First-principles data

| formula | case | method | remark | log10 of the pseudo-first-order Eyring rate constant per bond in s⁻¹ at 80 °C and 1 mol/L etchant |
|---|---|---|---|---|
| breaking of the Ga-As bond in a cluster model of GaAs, Ga(OH)<sub>2</sub>(H<sub>2</sub>O)-AsH<sub>2</sub>, on reaction with OH⁻ in the aqueous phase | 1 further explicit water, etchant at 1 mol/L, hydrolysis | DLPNO-CCSD(T)/CBS//B3LYP-D4 plus ωB97M-V/SMD solvation | this method missed its lab check; the change with temperature is unreliable; the metal has fewer neighbors than in many solids, so may react far more easily than its film; the metal may hold too few waters; with so few waters the separated reactants lie too high, so the etchant seems too reactive; ωB97M-V's barriers on metals are below measured ones | -1.1 |